DFT results

r2SCAN molecular dynamics predicts that the recoil ejection of SiH from the surface of hydrogen-terminated silicon (111) surface with one H on each topmost atom (8.74 eV of recoil energy imparted along the outward normal to the entire SiH moiety, attached via 3 Si–Si bonds with its Si lying 1.50 Å beneath the topmost atom, 1.15 nm² simulation cell, 0 K, single run) has a rise in potential energy 110.43 fs into the simulation of 7.59 eV.